Simulation summary

| Crystal | Case | Theory | Remark | ΔE<sub>v</sub> relative to wurtzite (anion alignment) [eV] | ΔE<sub>c</sub> relative to wurtzite (anion-aligned) [eV] |
|---|---|---|---|---|---|
| rock-salt AlN doped with 8.33 at.% Nd (cation basis) | stress-free, one quasi-random Al44Nd4N48 cell | HSE06 on r2SCAN+rVV10 geometries | not checked against measurements; 4f levels left out | 0.57 | -0.51 |
| h-AlN (layers fixed flat) with 8.33% B on the cation sublattice in fully substituted c-axis columns | stress-free, Al44B4N48 cell | HSE06 on r2SCAN+rVV10 geometries | not checked against measurements | 1.67 | 0.02 |
| zinc blende AlN with Mg on 12.5% of the cation sites and Mo on 4.17% of the cation sites | stress-free, one quasi-random Al40Mg6Mo2N48 cell | HSE06 on r2SCAN+rVV10 geometries | not checked against measurements | 0.25 | -0.10 |
| ZB GaN containing 8.33% zinc and 8.33% titanium (cation basis) | stress-free, one quasi-random Ga40Zn4Ti4N48 cell | HSE06 on r2SCAN+rVV10 geometries | not checked against measurements | 0.12 | 0.13 |
| hafnium-doped rocksalt AlN, dopant site fraction 6.25%, compensating cation-vacancy site fraction 2.08% | stress-free, one quasi-random Al44Hf3N48 cell | HSE06 on r2SCAN+rVV10 geometries | not checked against measurements | -0.52 | -0.75 |
| zinc blende ZnO with uncompensated vacancies on 6.25% of the O sites | stress-free, Zn48O45 cell | HSE06 on r2SCAN+rVV10 geometries | not checked against measurements | 0.21 | -0.35 |
| rock salt GaN with O on 12.5% of the anion sites and compensating vacancies on 4.17% of the cation sites | stress-free, Ga46N42O6 cell | HSE06 on r2SCAN+rVV10 geometries | not checked against measurements | -0.47 | -0.65 |
| zinc blende ZnO with Be on 25% of the cation sites | stress-free, one quasi-random Zn36Be12O48 cell | HSE06 on r2SCAN+rVV10 geometries | not checked against measurements | 0.03 | -0.12 |
| rock-salt GaN doped with 8.33 at.% Dy (cation basis) | stress-free, one quasi-random Ga44Dy4N48 cell | HSE06 on r2SCAN+rVV10 geometries | not checked against measurements; 4f levels left out | 0.38 | -1.00 |
| layered hexagonal (held flat) GaN with Nd on 33.3% of the cation sites | stress-free, one quasi-random Ga32Nd16N48 cell | HSE06 on r2SCAN+rVV10 geometries | not checked against measurements; 4f levels left out | 0.38 | -0.07 |
| rock salt Al0.75Sc0.25N with Zn on 4.17% of the cation sites and O on 4.17% of the anion sites | stress-free, one quasi-random Al34Sc12Zn2N46O2 cell | HSE06 on r2SCAN+rVV10 geometries | not checked against measurements | 0.81 | -0.59 |
| rock salt AlN with Mg on 12.5% of the cation sites and Ti on 12.5% of the cation sites | stress-free, one quasi-random Al36Mg6Ti6N48 cell | HSE06 on r2SCAN+rVV10 geometries | not checked against measurements | 0.14 | -0.22 |
| Al<sub>0.67</sub>Sc<sub>0.33</sub>N, layered hexagonal, buckling suppressed by constraint, Lu dopant on 4.17% of cation sites | stress-free, one quasi-random Al30Sc16Lu2N48 cell | HSE06 on r2SCAN+rVV10 geometries | not checked against measurements | 1.32 | -0.70 |
| magnesium and hafnium co-doped GaN, rocksalt phase, at 4.17% and 4.17% of the cation sites, respectively | stress-free, one quasi-random Ga44Mg2Hf2N48 cell | HSE06 on r2SCAN+rVV10 geometries | not checked against measurements | 0.21 | -1.03 |
| layered hexagonal phase of GaN containing strontium at 8.33% and tin at 8.33% of the cation sites, constrained to stay flat | stress-free, one quasi-random Ga40Sr4Sn4N48 cell | HSE06 on r2SCAN+rVV10 geometries | not checked against measurements | 0.17 | -0.05 |
| zirconium-doped rocksalt AlN, dopant site fraction 12.5%, compensating cation-vacancy site fraction 4.17% | stress-free, one quasi-random Al40Zr6N48 cell | HSE06 on r2SCAN+rVV10 geometries | not checked against measurements | 0.10 | -0.40 |